Simulation summary

Within HSE06, AgAl₃Bi₂Se₂ in P4̄m2 is found to have a formation energy per atom of -0.33 eV per atom. GeSc2S4 in Cmme was studied in PBEsol (remark: doubtful: it relaxed to a cell whose proportions differ from the given one's by over 8%), where its formation energy per atom equals -1.40 eV per atom. Cd₃SbCl₃ in Pm was studied in r2SCAN, where its formation energy per atom equals -0.86 eV per atom. CoGaB₂O₆ in R3̄ (FM ordering) was studied in r2SCAN (remark: doubtful: it includes the strain energy of another functional's geometry), where its formation energy per atom equals -2.08 eV per atom. AgNi in P4/mmm was studied in PBEsol, where its formation energy per atom equals 0.28 eV per atom. Within AM05, ZnCoO₂ in Pmmm (remark: doubtful: it includes the strain energy of another functional's geometry) is found to have a formation energy per atom of -0.93 eV per atom. RhPtAg₂Al₄ in P4mm was studied in HSE06, where its formation energy per atom equals -0.60 eV per atom. Within LDA, Hg₃ZnSTe₃ in R3m is found to have a formation energy per atom of -0.19 eV per atom. Within rVV10, VSn₃SSe₇ in P3m1 is found to have a formation energy per atom of -0.36 eV per atom. Co2Ni2GeSi in P4mm was studied in WC (remark: doubtful: it includes the strain energy of another functional's geometry), where its formation energy per atom equals -0.28 eV per atom. Be₂Cd₃SSe₄ in I4̄m2 was studied in PET-MAD-S 1.6 (machine-learned potential), where its formation energy per atom equals -0.79 eV per atom. Nb₆W in R3̄ was studied in PET-OMAD-S (machine-learned potential), where its formation energy per atom equals 0.00 eV per atom. CoAgInBi in Pmn2₁ was studied in r2SCAN, where its formation energy per atom equals 0.28 eV per atom. Nb₃Ta₂W₃ in Immm was studied in r2SCAN, where its formation energy per atom equals -0.03 eV per atom. CSi₅ in C222 was studied in mBEEF, where its formation energy per atom equals 0.18 eV per atom. Within r2SCAN+rVV10, Ti₃SiC₄ in P6̄m2 is found to have a formation energy per atom of 0.13 eV per atom.